| Formula | Space group | Functional | Remark | Enthalpy of mixing ΔH<sub>mix</sub> from the R-3m end members Ti<sub>2</sub>Co<sub>3</sub>Ir<sub>3</sub> and Ti<sub>2</sub>Co<sub>3</sub>Pt<sub>3</sub> [meV atom⁻¹] |
|---|---|---|---|---|
| PtIr<sub>2</sub>Co<sub>3</sub>Ti<sub>2</sub> | C2/m | LDA (VWN) | doubtful: it includes the strain energy of another functional's geometry | -12.13 |